Calculated properties

At the r2SCAN+rVV10//rev-vdW-DF2 level, the reaction AlH(CH3)2* → AlH(CH3)* + CH3* on Al/Sc-terminated Al3Sc(111) precovered with 2.5 (MeCp) per nm² (periodic surface cell of 2.03 square nanometres) (remark: this method puts whole depositions too far uphill; the surface itself rearranges; the layer rearranges into a higher form than its reference, and a lower one may exist; may include a further rebuilding of the surface) shows a ΔE_rxn (species adsorbed separately) of -0.14 eV.

According to r2SCAN on r2SCAN+rVV10 geometries, an O atom (in C9H24N3O3Zr; bonded to O and C; accepting 2 H bonds from O) of the adsorbed product of the step O-Zr(NEtMe)3* + O3 → O-Zr(NEtMe)2(NMeCHMe-OOOH)* (earlier: Zr(NEtMe)4 binds at O-H and loses NEtMe as HNEtMe) on α-cristobalite SiO2(101) surface with 4.9 single silanol groups per nm² (0.61 nm⁻² coverage) (remark: the product may have lower forms) has a ground-state partial charge on O from Bader analysis of -0.53 e.

According to r2SCAN+rVV10, a free-standing (0001) film of hexagonal La2O3, space group P-3m1, 4 cation layers thick (2×2 slab supercell, top and bottom each binding 3 HCl per 53 Å² cell, (hkl) in the 3.9 × 3.9 × 6.1 Å setting) (remark: not checked against measurements; the film left that phase as it relaxed, and what it became depends on the search; the phase may yet survive in DFT; sensitive to the arrangement of H) has an avg. Cl bond length (Cl CN = 3, lower-E_vac side) of 2.97 Å, a mean Bader (AIM) charge per Cl atom bonded to 3 cations at the face whose vacuum level lies lower of -0.75 e, an avg. O bond length (O CN = 4, lower-E_vac side) of 2.46 Å, a mean Bader (AIM) charge per O atom bonded to 4 cations at the face whose vacuum level lies lower of -1.35 e, an average bond length of OH bonded to 3 cations on the surface with the lower vacuum level of 2.54 Å and a mean net charge per OH from Bader analysis (bound to 3 cations, lower-vacuum-level face) of -0.73 e.

According to r2SCAN-D4/SMD//B3LYP-D4, Si–Si bond rupture in aqueous medium with NH3 as the etching species (silicon represented by the cluster Si(SiH3)2(OH)–SiH3) (associative attack at 1 molar etchant, with 3 more water molecules included explicitly) (remark: this method missed its lab check; rough, as its top isn't a saddle) has a Gibbs energy of activation at 25 °C taken as the largest increase from the reactants or any preceding minimum of 118.1 kJ/mol and a decadic logarithm of the Eyring–Polanyi rate per bond in s⁻¹ at 25 °C with etchant at 1 mol dm⁻³ of -7.9.

According to HSE06 (partly with r2SCAN force constants) + T-matrix, Mo on Zn's site in wurtzite ZnO (P63mc) (charge +4) (remark: not checked against measurements; the defect's scattering is probably a little low; a charged defect's resonance can depend on the cell's size; the change in the bonds probably reaches beyond the atoms calculated; rough, as an atom is too loosely held to be harmonic) has a lowest-lying phonon scattering resonance frequency, phase-shift derived, sharp or broad of 1.4 THz.

At the dielectric-dependent range-separated hybrid r2SCAN level, C replacing an outer-sublayer N atom in free-standing monolayer WSi2N4 (remark: a shallow level, mostly set by the cell's size; depends on the cell's size; such values missed their lab check) shows a charge-state transition level (0/-1) referenced to the VBM of 0.81 eV, a charge-state transition level (0/-1) under the CBM of 2.45 eV and an ε(0/-1) vs. vacuum of -4.98 eV.

At the TASK on r2SCAN geometries level, cubic SrTiO3 (Pm-3m) containing 2.1×10²¹ cm⁻³ substitutional La on Sr sites (12.5% site fraction) (periodic dopants in the neutral charge state, lattice vectors of the r2SCAN-relaxed undoped host, spin-orbit effects omitted) (remark: not checked against measurements; forms that distort the whole host were lower) shows a ΔE_VBM (doped minus undoped, host cores aligned) of -0.141 eV, a Bloch spectral weight of the VB edge of 99 %, a projection of the VBM state onto La of 0.5 %, a CBM shift upon doping, with host-core alignment of 0.116 eV, a band-unfolding weight of the CBM state of 100 % and a La-projected weight of the conduction-band edge of 0.5 %.

At the PBEsol on r2SCAN geometries level, vanadium diffusing by the vacancy mechanism in iridium monosilicide (Pnma) (at an Ir lattice site with a paired Ir vacancy, cell axes ordered b < a < c) (remark: the same calculation in r2SCAN missed its lab check; an upper bound) shows an activation energy of diffusion at a fixed vacancy concentration of 3.01 eV.

At the DD-PBE0 on HSE06 geometries level, Bi on Al's site in α-Al2O3 (R-3c) (charge -1, spin 1/2, about C3 symmetry, nucleus: Al with 6 O at 1.85 to 2.00 Å, 4.65 Å from the atom with the most spin, mean of 3 alike) (remark: the isotropic part lacks core polarization) shows an isotropic hyperfine parameter a for ²⁷Al of 6.91 MHz and a ²⁷Al dipolar hyperfine coupling b (A∥ = a_iso + 2b) of 0.60 MHz.

According to ωB97M-V//ωB97X-D3(BJ), the reactant complex of the gas-phase insertion WBr5 + SiF2 → W(SiBrF2)Br4 (doublet) (remark: not checked against measurements; strong spin-orbit coupling is left out) has an enthalpy relative to the separated reactants at 298 K of -28.2 kJ/mol.

According to HSE06 on r2SCAN+rVV10 geometries, Al0.75Sc0.25N, layered hexagonal, buckling suppressed by constraint, Zr dopant on 6.25% and compensating V_cation on 2.08% of cation sites (film constrained in plane to the (0001) net of the wurtzite phase, equibiaxial strain +1%, alloy modeled by one Al32Sc12Zr3N48 SQS) (remark: not checked against measurements) has a valence-band edge referenced to that of the wurtzite film, with anion-site alignment of 0.66 eV and an E_CBM − E_CBM(wurtzite film), aligned at the anions of -0.24 eV.

According to TASK, near-interface Ga_Hf in an a-HfO2/a-In3GaZn2O8 stack (layer: amorphous HfO2, distance from interface 2: 5.8 Å, bonded atoms: 6 O) (remark: one site in one model; shallow levels aren't counted) has a lowest-formation-energy charge state with the Fermi level at the valence band edge of amorphous In3GaZn2O8 of 1 e and a stable charge state at the CBM of amorphous In3GaZn2O8 of -1 e.

At the r²SCAN level, an O atom (bonded to 2 In, 1 Ga and 1 Zn; 3.35 Å from the defect) at interstitial H (charge -1; as H on metal; nearest metals Zn at 1.7 Å, In at 1.9 Å, Zn at 2.6 Å, In at 3.2 Å and In at 3.3 Å) in amorphous indium gallium zinc oxide with an atomic ratio of In:Ga:Zn = 5:1:3 (remark: not checked against measurements; a learned potential made the glass; usually not the lowest form at this charge; includes a lasting rearrangement of the glass; without the cell's charged background, about 0.2 eV higher per unit of positive charge; with the core hole its sign may differ) shows an initial-state chemical shift of the O 1s binding energy from its mean in the defect-free film of 0.24 eV and an initial-state ΔBE(O 1s) vs. the same atom without the defect of 0.10 eV.

According to DD-RSH-CAM, the Ir_Ga defect in ordered Ga0.25Al0.75P (P-43m) (alloy with an ordered atomic arrangement) has an E_ZPL (electron capture, initial charge +1) of 1.44 eV, a reorganization energy for electron capture by the q = +1 defect of 0.23 eV, a mean energy of the phonons coupled to electron capture by a center of charge +1 of 41 meV, a lower-bound Huang-Rhys factor for capture of an electron by the defect with charge +1 of 5.6, a classical barrier for electron capture by multiphonon emission at a center of charge +1 of 1.61 eV and an Eem (radiative e⁻ capture, initial charge +1) of 1.22 eV.

According to r2SCAN ΔSCF on r2SCAN+rVV10 geometries, a Si atom (bonded to O and 3 C) of intact adsorbed SiMe3(OH) on amorphous HfO2 with 6.7 OH groups/nm² (0.84 nm⁻² coverage) (remark: not checked against measurements; one small patch, and a learned potential made the glass) has a core-level Si 2p3/2 binding-energy shift (relative to Si bonded to O and 3 C in gaseous SiMe3(OH)) of -0.70 eV, an initial-state part of the Si 2p3/2 shift (relative to Si bonded to O and 3 C in gaseous SiMe3(OH)) of 0.43 eV and a final-state (screening) part of the Si 2p3/2 shift (relative to Si bonded to O and 3 C in gaseous SiMe3(OH)) of -1.13 eV.

According to a mean-field microkinetic model on RPBE//rev-vdW-DF2 (worse than guessing on published processes), thermal ALD of Ni2Al3 on Al-terminated Ni2Al3(10-11) from NiCp(NO), then AlI3, then H2 (doses: 10 Pa for 2 s then 100 Pa for 10 s then 100 Pa for 10 s, with 5 s purges) (remark: this model missed its lab check; growth from the precursor alone may be false; the model has no sink for the precursor's carbon, so any that stays limits growth; saturation is unsure, as dense layers rebuild the surface; no growth of Ni2Al3, with solid C favoured; that may be false, as this functional puts deposition too far uphill) has a net Al atom uptake per ALD cycle at 300 °C of -0.015 atoms/nm² and a net Ni atom uptake per ALD cycle at 300 °C of -0.010 atoms/nm².